DFT results

According to r2SCAN, the recoil ejection of TiCl from the surface of initially clean TiN(100) with 1.4 Cl atoms added per nm² (T = 0 K, supercell area 0.71 nm², outward normal recoil of the whole TiCl species, with its Ti atom 2.35 Å deeper than the topmost atom and 5 Ti–N bonds to the surface) has a mean length of its Ti-N bonds to the surface (before the kick) of 2.15 Å, a Ti-Cl bond length within the group (before the kick) of 2.35 Å, a total Bader charge of the group (before the kick) of 1.18 e, a Bader charge of the kicked Ti (before the kick) of 1.89 e and a mean Bader charge of the N bonded to it (before the kick) of -1.71 e.
According to PBEsol, a Se atom occupying a N lattice site (Se_{N}) in β-Si₃N₄ (N 2c site on the threefold axis, -1 charge state) (remark: its small supercell probably lowers the symmetry) has an on-site force constant of Se (softest direction) of 8.1 eV/Å², an on-site force constant of Se (intermediate direction) of 21.6 eV/Å² and an on-site force constant of Se (stiffest direction) of 24.2 eV/Å².
At the r2SCAN+rVV10 level, oxygen vacancy near the interface of silicon (001) with SiO₂ (0.0 Å into the Si from interface 1, total charge 0, reaction: Si-Si + NH3 → Si-NH2 + H-Si) (remark: one path at one site in one model; the bonds that change differ from those named; may include a change elsewhere in the stack; not checked against measurements) shows an energy of the initial state relative to the neutral site alone and NH3 in the gas of -0.54 eV and an energy of the final state relative to the neutral site alone and NH3 in the gas of 0.06 eV.
At the LAK on r2SCAN geometries level, an O atom (bonded to 3 In and 1 Zn; 3.75 Å from the defect) at interstitial H (charge -1; as H on metal; nearest metals In at 1.8 Å, Zn at 2.1 Å, Ga at 2.7 Å, Zn at 3.1 Å and Ga at 3.5 Å) in amorphous In-Ga-Zn oxide (In:Ga:Zn = 3:2:1) (remark: such values missed their lab check; a learned potential made the glass; usually not the lowest form at this charge) shows a quadrupole coupling C_Q of ¹⁷O of 2.33 MHz.
According to PBE0-D3(BJ) on r2SCAN+rVV10 geometries, the reaction Si-O + NH3 → Si-NH2 + H-O of one molecule with one Si-O bond in amorphous TiSi₂O₆ network (for cleavage of one typical Si–O bond of length 1.6 Å, Si center bound to 4 O, departing O bound to 1 Si and 2 Ti, angles at O of 100° and 151° to the bond) (remark: barely checked against measurements; a learned potential made the glass; other bonds change too; probably about 0.2 eV too low, to judge by coupled cluster on molecules; the search is unsure in glasses with a metal; the attacked bond doesn't fully break; includes a lasting rearrangement of the glass) has a transition-state energy (relative to the free gas and the empty glass) of 1.90 eV.
At the LDA level, polar orthorhombic (Pca21) HfO2 with K on 6.25% of the cation sites and compensating vacancies on 4.69% of the O sites (stress-free, one quasi-random Hf30K2O61 cell) (remark: not checked against measurements; the polar phase is strongly distorted) shows a mean optical permittivity of 5.00.
At the r2SCAN level, an O atom (bonded to 4 Zn at 2.02 to 2.06 Å) in amorphous multicomponent oxide with In, Ga and Zn cations in a mole ratio of 1:3:6 (defect-free quenched configuration #8) (remark: such values missed their lab check; a learned potential made the glass) shows a quadrupole coupling C_Q of ¹⁷O of -1.48 MHz and a field-gradient asymmetry η of 0.72.
At the RPBE//rev-vdW-DF2 level, H scission step AlH₂(N(CH₃)₂)* → AlH(N(CH₃)₂)* + H* on the Al termination of Ni₂Al₃(10-11) (remark: this method puts whole depositions too far uphill) shows a reaction energy (each species adsorbed separately) of 0.08 eV.
At the r2SCAN+rVV10 level, the reaction Si-Si + H2 → Si-H + H-Si of one molecule with one Si-Si bond in amorphous Si₅₂N₅₆H₁₆ (a model of Si-rich SiN:H at 13 at.% H concentration) (attack on one representative Si center with 1 H, 2 N and 1 Si neighbors, breaking its 2.37 Å bond to Si with 2 N and 2 Si neighbors at 105°, 115° and 124° to that bond) (remark: this method missed its lab check on reaction energies; the glass is a bond-switching model) shows a reaction energy (from the free gas and the empty glass, negative if favourable) of -0.29 eV.
According to LDA, 1L CdCl₂ sliding on 1L HfSe₂ in parallel orientation from AbC-AbC to AbC-BcA stacking (stacking sequence read from the bottom up, capital letters denote anions, lattice-matched by strain) (remark: not checked against measurements) has a peak interlayer shear stress (out of AbC AbC stacking) of 332 MPa.
At the HSE06-D3(BJ)//r2SCAN+rVV10 level, the reaction Sc* + 3 F* + CO(g) → Sc vacancy + ScF3(CO)(g) at a top Sc atom (originally bonded to 6 F) on ScF3(100) at its sixfold site (1.62 nm² cell) (remark: not checked against measurements; includes a rearrangement of the surface; the vacancy's form may be peculiar to r2SCAN+rVV10) shows an overall reaction energy per atom removed of 4.49 eV.
According to r2SCAN+rVV10//rev-vdW-DF2, the reaction Ir(EtCp)(chd)* → Ir(cyclo[C(CHCH3)CHCHCHCH])(chd)* + H* on Ir(211) precovered with 7.7 NH per nm² (1.82 nm² cell, chd: 1,3-cyclohexadiene) (remark: the same calculation in rev-vdW-DF2 missed its lab check on clean surfaces' barriers) has an energy of the transition state relative to the gas-phase reactant of -1.66 eV.